Compound  Symmetry  Functional  Theoretical VBM–CBM gap [eV]
InCuSiTe₄  I4̄  HSE  1.77
CaCs₂F₄  I4/mmm  HSE  8.30
TlAs3O8  P-3  HSE  3.94
ordered ZrGe₀.₅Si₁.₅  C222₁  r²SCAN  0.00